First-principles data

HSE run on monoclinic zirconium(IV) oxide (P2₁/c, No. 14), N(O)-Hᵢ pair, charge -1, spin 1/2, on the O site with 3 Zr at a mean 2.09 Å, about C1 symmetry, nucleus: Zr with 6 O at 2.13 to 2.28 Å, 1 N at 2.17 Å and 1 H at 2.41 Å, with the most spin (remark: not checked against measurements; this charge is never the stable one) finished: quadrupole coupling eQVzz/h of ⁹¹Zr = 23.8 MHz, field-gradient asymmetry η = 0.64